{"formula": "AmPt6B2", "sg": "P6/mmm", "xc": "r²SCAN", "formation enthalpy [eV atom⁻¹]": -0.64}
{"formula": "Cs4Sc6CCl13", "sg": "I41/amd", "xc": "r2SCAN+rVV10", "formation enthalpy [eV atom⁻¹]": -2.25}
{"formula": "Y2CuTiS5", "sg": "Cmc21", "xc": "r²SCAN", "formation enthalpy [eV atom⁻¹]": -1.80}
{"formula": "C10H10ClNO3", "sg": "P-1", "xc": "r2SCAN+rVV10", "formation enthalpy [eV atom⁻¹]": -0.37}
{"formula": "CeRh3", "sg": "Pm-3m", "xc": "r²SCAN", "formation enthalpy [eV atom⁻¹]": -0.66}
{"formula": "CaLaIrPd", "sg": "F-43m", "xc": "r²SCAN", "formation enthalpy [eV atom⁻¹]": -0.64}
{"formula": "Ra2CeO4", "sg": "Pbam", "xc": "r²SCAN", "formation enthalpy [eV atom⁻¹]": -3.11}
{"formula": "CaMg2Zn9", "sg": "R-3m", "xc": "r²SCAN", "formation enthalpy [eV atom⁻¹]": -0.22}
{"formula": "Ta2Nb5V", "sg": "I4/mmm", "xc": "r²SCAN", "formation enthalpy [eV atom⁻¹]": 0.02}
{"formula": "Sc2Pt2SbAs", "sg": "Pm", "xc": "r²SCAN", "formation enthalpy [eV atom⁻¹]": -1.26}
{"formula": "Ca4Zn", "sg": "I4/mmm", "xc": "r²SCAN", "formation enthalpy [eV atom⁻¹]": -0.09}
{"formula": "CaHf(PO4)2", "sg": "Pnma", "xc": "r²SCAN", "formation enthalpy [eV atom⁻¹]": -3.08}
{"formula": "K6HgS4", "sg": "P63mc", "xc": "r2SCAN+rVV10", "formation enthalpy [eV atom⁻¹]": -1.18}
{"formula": "Rb2Tl2PtO6", "sg": "C2/m", "xc": "r²SCAN", "formation enthalpy [eV atom⁻¹]": -1.08}
{"formula": "PtTiF6", "sg": "C2/m", "xc": "r2SCAN+rVV10", "formation enthalpy [eV atom⁻¹]": -2.65}
{"formula": "Co3RhPd", "sg": "Cmcm", "xc": "r²SCAN", "formation enthalpy [eV atom⁻¹]": 0.06}